We ran PBE0-D3(BJ)/SMD//B3LYP-D4 with no outer waters on the aqueous conversion of [Zr(C9H6NO)(OH)3(H2O)] (distorted octahedral, singlet, ligand bound by 1 phenolic O and 1 ring N) to [Zr(C9H7NO)(OH)4(H2O)] (octahedral, singlet, ligand bound by 1 phenolic O, protonated at ring N) (balanced by liquid water; ligand, in any protonation state: 8-hydroxyquinolinate) (remark: not checked against measurements) and found that its standard Gibbs energy change at 25 °C is 27.7 kJ/mol.
We ran r2SCAN meta-GGA on a Zn atom (bonded to 5 O; 3.32 Å from the defect) at interstitial H (charge -1; as a hydroxyl; nearest metals Zn at 2.5 Å, Zn at 2.6 Å, Zn at 3.0 Å, Ga at 3.0 Å and Zn at 3.2 Å) in amorphous Ga-Zn oxide (Ga:Zn = 1:1) (remark: not checked against measurements; a learned potential made the glass; metals trap two of the electrons; without the cell's charged background, about 0.2 eV higher per unit of positive charge; with the core hole its sign may differ) and found that its initial-state Zn 1s binding-energy shift (relative to its element's mean in the defect-free film) is -0.42 eV and its initial-state Zn 1s binding-energy shift (relative to the same atom without the defect) is 0.04 eV.
When a single As-for-Ta substitution 3.7 Å deep in the N-terminated ε-TaN(10-11) slab is calculated with r2SCAN+rVV10 on rescaled rev-vdW-DF2 geometries (remark: the same calculation in rev-vdW-DF2 missed its lab check on pure metals; metastable, as a structure with a displaced host atom lies lower), the substitution energy (As taken from gaseous AsH3 minus 3/2 H2, Ta returned to solid Ta) is 5.70 eV.
When the recoil ejection of Ti(OH) from the surface of hydroxylated anatase TiO2(001), with 4.7 terminal OH per nm² (Ti(OH) launched as a whole along the outward normal, its Ti having 4 bonds to surface O and lying 2.25 Å below the outermost atom, 1.28 nm² surface cell, T = 0 K) is calculated with HSE06 on r2SCAN geometries (remark: not checked against measurements), the frozen-atom removal energy (to take neutral Ti(OH) far away with every atom frozen) is 16.90 eV.
When an O atom (neighbours Zn at 1.84 Å (which has 3 O), Zn at 1.89 Å (4 O), In at 2.07 Å (5 O); 2.65 Å from the defect) at an O vacancy (charge 0; the missing O was bonded to 3 In and 1 Zn; nearest metals In at 1.8 Å, In at 2.1 Å, Zn at 2.4 Å, In at 2.4 Å and Ga at 2.9 Å) in amorphous In-Ga-Zn-O (In:Ga:Zn = 3:1:1) (convolved with a 1 eV broadening function, energies calibrated on the observed peak of ZnO) is calculated with LAK with a full core hole on r2SCAN geometries (remark: such values missed their lab check; a learned potential made the glass), the onset of the O K-edge absorption (where the cross-section reaches 0.25 Mb) is 531.61 eV, the centroid of the O K-edge absorption (over 528 to 548 eV) is 538.58 eV, the peak energy of the O K-edge absorption (1st of 3 peaks) is 533.2 eV, the peak energy of the O K-edge absorption (2nd of 3 peaks) is 534.9 eV and the peak energy of the O K-edge absorption (3rd of 3 peaks) is 546.6 eV.
When an O atom (bonded to 1 In and 2 Ga; 2.93 Å from the defect) at an O vacancy holding two H (charge 0; as two H on metals; the missing O was bonded to 2 Ga; nearest metals Ga at 1.7 Å, Ga at 1.9 Å, Ga at 2.6 Å, In at 3.4 Å and In at 3.5 Å) in amorphous ternary oxide containing indium and gallium in a mole ratio of 1 to 2 is calculated with LAK on r2SCAN geometries (remark: such values missed their lab check; a learned potential made the glass; includes a lasting rearrangement of the glass), the quadrupole coupling C_Q of ¹⁷O is 4.88 MHz.
When an O atom (bonded to 4 In; 2.65 Å from the defect) at interstitial H (charge -1; as H on metal; nearest metals In at 1.7 Å, Zn at 1.8 Å, In at 2.1 Å, In at 3.3 Å and In at 3.4 Å) in amorphous ternary oxide containing indium and zinc in a mole ratio of 2 to 1 is calculated with r2SCAN meta-GGA (remark: not checked against measurements; a learned potential made the glass; usually not the lowest form at this charge; without the cell's charged background, about 0.2 eV higher per unit of positive charge; with the core hole its sign may differ), the initial-state O 1s binding-energy shift (relative to its element's mean in the defect-free film) is -0.23 eV and the initial-state O 1s binding-energy shift (relative to the same atom without the defect) is -0.07 eV.
When the band of the Hf-O stretch of O bonded to Hf and three La (mixed with the La-O stretch of O bonded to Hf and three La; one mode per cell) at the reacting site after the step O-H* + HfCl4 → O-HfCl3* + HCl on hydroxylated (0001) face of La2O3 in the hexagonal phase with an areal density of 10.0 OH per nm² (cell area 1.2 nm²) is calculated with DFT (PBEsol) (remark: one of several forms of this termination; the product may have lower forms), the mean length of the stretching bonds is 1.958 Å.
When a C atom (in C6H18N3Ti; bonded to 3 H and N; one of 6 alike) of the adsorbed product of the step Ti(NMe2)4 → Ti(NMe2)3* + NMe2* on bare (100)-oriented germanium surface with asymmetric dimers in a primitive (2×2) pattern (coverage 0.78 × 10¹⁴ cm⁻²) is calculated with r2SCAN ΔSCF on r2SCAN+rVV10 geometries (remark: not checked against measurements; the product may have lower forms), the core-level C 1s binding-energy shift (relative to C bonded to 3 H and N in gaseous Ti(NMe2)4, a mean over 8 such atoms) is -0.18 eV, the initial-state part of the C 1s shift (relative to C bonded to 3 H and N in gaseous Ti(NMe2)4, a mean over 8 such atoms) is 1.55 eV and the final-state (screening) part of the C 1s shift (relative to C bonded to 3 H and N in gaseous Ti(NMe2)4, a mean over 8 such atoms) is -1.73 eV.
We ran r2SCAN + one-dimensional multiphonon theory with HSE06 coupling on P on Si's site next to P on Si's site in β-Si3N4 (space group P63/m) (net spin 1 μB at charge -1 and 0 μB at charge -2) (remark: it has rearranged away from the named sites; one charge is never the lowest (negative U); other routes probably dominate; such values missed their lab check badly, and real capture can be far faster) and found that its direct multiphonon capture cross-section at 300 K (hole capture at charge -2) is 4.4e-22 cm².
When a Ga atom (neighbours O at 1.84, 1.88 and 1.94 Å; H at 1.60 Å; nearest metal Ga at 2.86 Å; 1.6 Å from the defect) at an O vacancy holding two H (charge 0; as two H on metals; the missing O was bonded to 2 Ga and 1 Zn; nearest metals Ga at 2.0 Å, Zn at 2.0 Å, Ga at 2.3 Å, Ga at 3.2 Å and Ga at 3.2 Å) in amorphous Ga-Zn oxide (Ga:Zn = 2:1) is calculated with r2SCAN meta-GGA (remark: not checked against measurements; a learned potential made the glass; with the core hole its sign may differ), the initial-state Ga 1s binding-energy shift (relative to its element's mean in the defect-free film) is 0.45 eV and the initial-state Ga 1s binding-energy shift (relative to the same atom without the defect) is 0.40 eV.
When an N atom (bonded to 2 C and Si) of intact adsorbed SiH3(NEt2) on Ir(111)-(2×2) with 0.25 ML of O in fcc sites (coverage 0.98 × 10¹⁴ cm⁻²) is calculated with RPBE ΔSCF on r2SCAN+rVV10 geometries (remark: its lab check passed, but had no case like this; at best metastable, as a reacted form is lower), the core-level N 1s binding energy (from the Fermi level, calibrated to one measured line) is 398.23 eV.